r2SCAN+rVV10 predicts that La4Pd2HfTe8 (I-4) has a net spin moment of 0.00 Bohr magnetons per atom.

r2SCAN predicts that tetragonal MgCu<sub>2</sub>AlSi<sub>3</sub>AsP<sub>8</sub> (P-4) has a net spin moment of 0.00 Bohr magnetons per atom.

r2SCAN gives cubic ordered Ti<sub>3</sub>In<sub>0.5</sub>Ga<sub>0.5</sub> (Fm-3m) (remark: the magnetic order is undecided) a net spin moment of 0.00 Bohr magnetons per atom.

r2SCAN predicts that Ho5Tm3Ir2In2 (F-43m) (remark: 4f moments left out) has a net spin moment of 0.00 Bohr magnetons per atom.

r2SCAN predicts that monoclinic Y<sub>2</sub>Zr<sub>7</sub>P<sub>10</sub> (C2/m) has a net spin moment of 0.00 Bohr magnetons per atom.

r2SCAN gives Zn9GeS10 (C2221) a net spin moment of 0.00 Bohr magnetons per atom.

HSEsol gives tetragonal Cu<sub>16</sub>Zn<sub>8</sub>Si<sub>7</sub>PoTe<sub>32</sub> (P-42m) a net spin moment of 0.00 Bohr magnetons per atom.

r2SCAN gives hexagonal Mg<sub>5</sub>Tl<sub>3</sub> (P6<sub>3</sub>/mcm) a net spin moment of 0.00 Bohr magnetons per atom.

r2SCAN predicts that cubic Sc<sub>6</sub>Nb<sub>2</sub>C<sub>7</sub> (P4<sub>3</sub>32) has a net spin moment of 0.00 Bohr magnetons per atom.

r2SCAN+rVV10 predicts that orthorhombic Ge<sub>2</sub>SiSe<sub>4</sub>Br<sub>4</sub> (P222<sub>1</sub>) has a net spin moment of 0.00 Bohr magnetons per atom.

r2SCAN+rVV10 predicts that SrSnAs2 (I4/mcm) has a net spin moment of 0.00 Bohr magnetons per atom.

r2SCAN predicts that tetragonal MnCo<sub>8</sub> (I4/mmm) has a net spin moment of 2.00 Bohr magnetons per atom.